According to HSE06 hybrid DFT, K$_3$Ba$_6$BiSb$_2$O$_3$ [No. 12] has a formation energy referenced to the P4/mmm phases of KBa$_2$BiO and KBa$_2$SbO of 0.376 meV/atom.